DFT results

Calculations on trigonal TaNbCN [P3m1] with PBEsol yield a C13 of 129.3 GPa, a C33 of 830.2 GPa, a C44 of 160.2 GPa, a ν (Hill average) of 0.248, a longitudinal acoustic velocity (polycrystalline average) of 7.152 km s⁻¹ and an isotropic aggregate VS of 4.138 km s⁻¹. Calculations on Mg2CdZnSe4 [I-42m] with PBEsol yield a C13 of 45.20 GPa, a C33 of 64.88 GPa, a C44 of 24.43 GPa, a ν (Hill average) of 0.350, a longitudinal acoustic velocity (polycrystalline average) of 4.149 km s⁻¹ and an isotropic aggregate VS of 1.995 km s⁻¹. Calculations on tetragonal V4Fe5Al [P4/mmm] with PBEsol yield a C13 of 187.3 GPa, a C33 of 321.1 GPa, a C44 of 94.00 GPa, a maximum local spin moment of 0.990 μB, a ν (Hill average) of 0.330 and a longitudinal acoustic velocity (polycrystalline average) of 6.877 km s⁻¹. Calculations on LaPtAs [P-6m2] with PBEsol yield a C13 of 63.15 GPa, a C33 of 138.3 GPa, a C44 of 43.05 GPa, a ν (Hill average) of 0.327, a longitudinal acoustic velocity (polycrystalline average) of 4.082 km s⁻¹ and an isotropic aggregate VS of 2.071 km s⁻¹. Calculations on tetragonal ZrTiSn [I4/mmm] with PBEsol yield a C13 of 86.02 GPa, a C33 of 215.8 GPa, a C44 of 59.90 GPa and a ν (Hill average) of 0.321. Calculations on rhombohedral YAuO2 [R-3m] with PBEsol yield a C13 of 100.5 GPa, a C33 of 290.8 GPa, a C44 of 8.85 GPa and a ν (Hill average) of 0.394. With PBEsol, we obtain for Sr2CoCuP2 [P-6m2] a C13 of 47.61 GPa, a C33 of 116.6 GPa, a C44 of 40.70 GPa, a ν (Hill average) of 0.267, a longitudinal acoustic velocity (polycrystalline average) of 5.173 km s⁻¹ and an isotropic aggregate VS of 2.915 km s⁻¹. Calculations on tetragonal Fe3Pt2Ni5 [P4/mmm] with r²SCAN yield a C13 of 197.1 GPa, a C33 of 238.2 GPa, a C44 of 100.8 GPa, a maximum local spin moment of 3.140 μB, a ν (Hill average) of 0.372 and a longitudinal acoustic velocity (polycrystalline average) of 4.944 km s⁻¹.